Computed values

crystal, symmetry, functional, result
MoSe₄Cl, #2, HSE06, calculated smallest direct gap 2.13 eV; calculated SOC-corrected band gap 1.79 eV
EuBa₂O₃Br, #129, HSE06, calculated smallest direct gap 3.74 eV